We ran WC on AlN4ScY2 (P2/m) (remark: doubtful: it includes the strain energy of another functional's geometry) and found that its formation energy is -1.6 eV/atom.
When C4Ge3Si (P-43m) is calculated with PET-OMAD-S (machine-learned potential), the formation energy is 0.2 eV/atom.
We ran vdW-DF-C09 on MgZrGa2 (P4/mmm) and found that its formation energy is -0.5 eV/atom.
When Cu5PZr (P4/mmm) is calculated with r2SCAN, the formation energy is 0.1 eV/atom.
We ran PBEsol on Cr6O (P-31m) and found that its formation energy is -0.1 eV/atom.
We ran PET-OMat-S (machine-learned potential) on MgNiScZn (F-43m) and found that its formation energy is -0.3 eV/atom.
When Sc4PAsBiSb (P2/m) is calculated with r2SCAN+SOC (remark: doubtful: it includes the strain energy of another functional's geometry), the formation energy is -1.3 eV/atom.
When AlW2 (I4/mcm) is calculated with HSE06, the formation energy is 0.2 eV/atom.
When CdIn5 (P4/mmm) is calculated with LDA, the formation energy is 0.0 eV/atom.
We ran PBEsol on Hf2CP (P63/mmc) and found that its formation energy is -1.2 eV/atom.
We ran r2SCAN on Cl5Cs2ISn (I4mm) and found that its formation energy is -1.7 eV/atom.
When Nb3Ru4Ag (I4/mmm) is calculated with PBEsol, the formation energy is -0.1 eV/atom.
We ran PBEsol on C3Nb2Ta2 (R3m) and found that its formation energy is -0.6 eV/atom.
When BeMg2S3 (Cc) is calculated with PBEsol, the formation energy is -1.3 eV/atom.
When Al2Cd3La (P6/mmm) is calculated with rev-vdW-DF2, the formation energy is -0.2 eV/atom.
When CuInSb (Fmmm) is calculated with HSE06 (remark: doubtful: it includes the strain energy of another functional's geometry), the formation energy is 0.1 eV/atom.
We ran r2SCAN on As3BiCdGe2Mg (P1) (remark: doubtful: it includes the strain energy of another functional's geometry) and found that its formation energy is -0.2 eV/atom.
We ran PET-MAD-S 1.6 (machine-learned potential) on Ti3Zn6SiGe2 (C2/m) and found that its formation energy is -0.3 eV/atom.
We ran HSE06 on Ga3Hf2Nb3Ti3Zr (Cmm2) and found that its formation energy is -0.3 eV/atom.
When BGaP4Y2 (Pm) is calculated with rev-vdW-DF2 (remark: doubtful: it includes the strain energy of another functional's geometry), the formation energy is -0.7 eV/atom.
We ran r2SCAN+SOC on Rh2Ta3Ti (P4mm) and found that its formation energy is -0.4 eV/atom.
We ran r2SCAN on CoGe2 (cobalt digermanide) (P-62m) and found that its formation energy is 0.2 eV/atom.
We ran PET-OMAD-S (machine-learned potential) on PdSb2 (palladium diantimonide) (Pnnm) and found that its formation energy is -0.4 eV/atom.
We ran SevenNet-0+D3(BJ) (machine-learned potential) on Ca4PBiBrCl (P2/m) and found that its formation energy is -1.5 eV/atom.